Simulation summary

Pb2CdI6 in P-31m (-0.75% biaxial strain in the (0001) plane) was studied in r2SCAN+D3(BJ), where its cell volume per atom equals 40.7 Å^3/atom.

W₃NbC₄ in No. 38 was studied in HSE06 hybrid DFT, where its formation energy from the elements equals -0.20 eV per atom.

Within optB86b-vdW, KBa2O6At in R-3 is found to have a computed minimum vertical band gap of 1.843 eV.

Within r2SCAN meta-GGA, CaLa3Cd4Si4 in C2/m (remark: doubtful: the cell and its end members may not have kept one structure) is found to have a mixing energy relative to LaCdSi and CaCdSi in the P63/mmc structure of 11.41 meV atom⁻¹.

Within r2SCAN+SOC, cobalt(II) telluride in No. 194 is found to have a DOS within ~0.2 eV of E_F of 0.747 states/eV per atom.

ordered Hg₀.₂₅Cd₀.₇₅Se in No. 215 was studied in r2SCAN meta-GGA (remark: without LO-TO splitting), where its highest optical phonon frequency at Γ equals 180 cm^-1.

ScIrAg₆ in No. 225 (using the ScIrRh₆ cell parameters) was studied in r2SCAN meta-GGA, where its λ_e-ph equals 0.304 and its electron mean free path at 300 K equals 7.693 nm.

Within HSE06 hybrid DFT, TaAu in No. 129 is found to have a DOS within ~0.2 eV of E_F of 0.765 states/eV per atom and a mean Fermi speed of 3.908 10⁵ m/s.

Within r2SCAN+rVV10, C₃Ge₂Si in No. 156 is found to have a formation energy from the elements of 0.10 eV per atom.

ScGe₂SbSe₅ in No. 8 was studied in HSE12+SOC, where its cell volume per atom equals 26.0 Å^3/atom.

K₃Mg₂BiO₆ in No. 12 was studied in GGA-PBEsol, where its cell volume per atom equals 13.6 Å^3/atom.

Within DFT-LDA, Rb₂PdOSe in No. 44 is found to have a cell volume per atom of 22.3 Å^3/atom.